{"compound": "amorphous Ta2O5 with 4.7 OH per nm²", "system": "Hf atom (in Cl2HHfO; bonded to O and 2 Cl, and to 3 O of the surface) of the adsorbed product of the step O-HfCl3* + H2O → O-HfCl2(OH)* + HCl (earlier: HfCl4 binds at O-H and loses Cl as HCl), coverage 0.79 per nm²", "method": "r²SCAN+rVV10", "remark": "one small patch, and a learned potential made the glass; the surface is metastable, as it has a lower form; the product may have lower forms", "r(Hf-O) [Å]": 2.00, "shortest Hf–Cl bond length [Å]": 2.35, "max. Hf-Cl bond distance [Å]": 2.47, "shortest Hf–O_surf bond distance [Å]": 2.10, "longest Hf–O(surf) bond length [Å]": 2.23, "height z (z = 0 at the top heavy atom of the adsorbate-free surface) [Å]": 0.0}